Compound  Symmetry  Case  Functional  Result
MgHgZnCdTe4  Cm  -2% biaxial strain in the (010) plane  r2SCAN meta-GGA  elastic strain energy 5.408 meV/atom; half-trace of the in-plane stress tensor (compression negative) -1.279 GPa
AlBAs2  P-4m2, No. 115  biaxial ε∥ = -1.5%, (001) plane  HSE06 hybrid DFT  out-of-plane strain ε⊥ for the (001) orientation 0.956 %